## silanol-terminated SiO2 (α-cristobalite, (101) face) with 4.9 single ≡Si–OH sites per nm², N atom (in C16H36MgN4; bonded to H and 2 C; donating an H bond to O; one of 2 alike) of reacted bis(N,N'-diisopropylacetamidinato)magnesium (turned into C16H36MgN4 (with H2 from the slab, on O)), θ = 0.61 nm⁻²
PBEsol ΔSCF on r²SCAN+rVV10 geometries results
remark: its lab check passed, but had no case like this; other products may be lower
core-level N 1s binding energy (from the vacuum level of the adsorbate-free surface, calibrated to one measured line): 404.98 eV

## cubic SeZn [No. 216], slip by 1/2[1-10] on the (111) plane, shuffle-type slip, 10×10²⁰ e⁻/cm³ of free carriers
HSE06 on r²SCAN geometries results
remark: not checked against measurements
unstable stacking fault energy (relaxed only along the normal): 697 mJ/m²